With PET-MAD-S 1.6 (machine-learned potential), we obtain for Ca2BrF3 [Pn-3m] an energy of formation of -3.4 eV/atom.

Calculations on Ga2In3N4As [R3m] with r2SCAN+SOC yield an energy of formation of -0.2 eV/atom.

With rVV10, we obtain for SrIn2F4 [I4/mmm] an energy of formation of -2.8 eV/atom.

With SevenNet-l3i5 (machine-learned potential), we obtain for Au2SrBa3O4Cl2 [Cm] an energy of formation of -2.1 eV/atom.

With MACE-MPA-0 (machine-learned potential), we obtain for Ni5Mn [P4/mmm] (remark: not the ground state) an energy of formation of 0.0 eV/atom.

With DFT-PBEsol, we obtain for AlGa5As2Sb4 [P3m1] an energy of formation of -0.2 eV/atom.

With DFT-r2SCAN, we obtain for CaMoAsO6 [P312] an energy of formation of -2.1 eV/atom.

Calculations on Sr2AlVO6 [Fm-3m] with AM05 yield an energy of formation of -3.1 eV/atom.